Formula	Symmetry	Case	Functional	Result
ZrRhNiCu	Pmmm	+3% uniaxial strain along [001]	DFT (PBEsol)	electronic density of states near the Fermi level (within about 0.2 eV) 0.221 states/eV per atom; average electron speed at the Fermi level 3.650 10⁵ m/s; strain energy 6.696 meV/atom; longitudinal stress in uniaxial tension (+) or compression (−) 5.457 GPa
Pd2AuAgSn	P3m1	on the lattice of Pd2AuInSn	SCAN	electronic density of states near the Fermi level (within about 0.2 eV) 0.432 states/eV per atom
Hf2Se3Te	P3m1	-1.5% uniaxial strain along [1-100]	HSE06+D3(BJ)	electronic density of states near the Fermi level (within about 0.2 eV) 0.125 states/eV per atom; strain energy 1.882 meV/atom; longitudinal stress in uniaxial tension (+) or compression (−) -1.683 GPa
Fe2CoPtNi2	P4mm	-1.6% biaxial strain in the (110) plane	PBEsol+SOC	electronic density of states near the Fermi level (within about 0.2 eV) 1.048 states/eV per atom; maximum atom-resolved spin moment 2.702 Bohr magnetons; maximum absolute local orbital moment 0.074 Bohr magnetons
iron(II) sulfide	P63/mmc	-	DFT-LDA	electronic density of states near the Fermi level (within about 0.2 eV) 1.037 states/eV per atom
WNbCSi	Pmm2	-	DFT (PBEsol)	electronic density of states near the Fermi level (within about 0.2 eV) 0.457 states/eV per atom; average electron speed at the Fermi level 3.952 10⁵ m/s; Hill shear modulus 91.94 GPa; E_VRH 244.5 GPa; ħω_p (directional average) 4.374 eV; orientation-averaged ρλ product 13.42 10⁻¹⁶ Ω m²
Au2Cd	Immm	-	optB88-vdW	electronic density of states near the Fermi level (within about 0.2 eV) 0.289 states/eV per atom; average electron speed at the Fermi level 13.58 10⁵ m/s
Au2As	Fm-3m	-	DFT-LDA	electronic density of states near the Fermi level (within about 0.2 eV) 0.281 states/eV per atom; average electron speed at the Fermi level 8.491 10⁵ m/s